First-principles data

crystal, space group, functional, result
NbMnS₄, "C2/m, monoclinic", r2SCAN+rVV10, main component Vzz of the EFG tensor at Mn 2.26 ×10²¹ V/m²; asymmetry parameter of the electric field gradient at Mn 0.11; unsigned quadrupole coupling constant (QCC) of Mn 18.1 MHz; highest ν_NQR(Mn) 5.41 MHz; main component Vzz of the EFG tensor at Nb 5.79 ×10²¹ V/m²; asymmetry parameter of the electric field gradient at Nb 0.29
GaCo₂ScC, "Cmcm, orthorhombic", r2SCAN meta-GGA, main component Vzz of the EFG tensor at C -2.91 ×10²¹ V/m²; asymmetry parameter of the electric field gradient at C 0.34
AsSF, P21/m, r2SCAN+rVV10, main component Vzz of the EFG tensor at As -23.7 ×10²¹ V/m²; asymmetry parameter of the electric field gradient at As 0.97; unsigned quadrupole coupling constant (QCC) of As 178 MHz; highest ν_NQR(As) 102 MHz; main component Vzz of the EFG tensor at S -18.6 ×10²¹ V/m²; asymmetry parameter of the electric field gradient at S 0.42
Ga₂IrLa₈, "C2/m, monoclinic", r2SCAN meta-GGA, main component Vzz of the EFG tensor at Ga -3.27 ×10²¹ V/m²; asymmetry parameter of the electric field gradient at Ga 0.78; unsigned quadrupole coupling constant (QCC) of Ga 13.5 MHz; highest ν_NQR(Ga) 7.43 MHz
NbYbF₇, "P2₁/m, monoclinic", r2SCAN meta-GGA, main component Vzz of the EFG tensor at Nb 4.12 ×10²¹ V/m²; asymmetry parameter of the electric field gradient at Nb 0.16; unsigned quadrupole coupling constant (QCC) of Nb 31.9 MHz; highest ν_NQR(Nb) 5.31 MHz
Ca₂PbO₄ (calcium plumbate), "Pbam, orthorhombic", r2SCAN meta-GGA, main component Vzz of the EFG tensor at Ca -2.49 ×10²¹ V/m²; asymmetry parameter of the electric field gradient at Ca 0.68; unsigned quadrupole coupling constant (QCC) of Ca 2.46 MHz; highest ν_NQR(Ca) 0.501 MHz; main component Vzz of the EFG tensor at Pb -24.7 ×10²¹ V/m²; asymmetry parameter of the electric field gradient at Pb 0.77
Ni₂Y₂La, "C2/c, monoclinic", r2SCAN meta-GGA, main component Vzz of the EFG tensor at Ni -8.07 ×10²¹ V/m²; asymmetry parameter of the electric field gradient at Ni 0.56; unsigned quadrupole coupling constant (QCC) of Ni 31.6 MHz; highest ν_NQR(Ni) 16.6 MHz
GaLiP₂Se₆, "P3̄1c, trigonal", r2SCAN+rVV10, main component Vzz of the EFG tensor at Li -0.023 ×10²¹ V/m²; asymmetry parameter of the electric field gradient at Li 0.00; unsigned quadrupole coupling constant (QCC) of Li 0.022 MHz; highest ν_NQR(Li) 0.011 MHz; main component Vzz of the EFG tensor at Ga -0.91 ×10²¹ V/m²; asymmetry parameter of the electric field gradient at Ga 0.00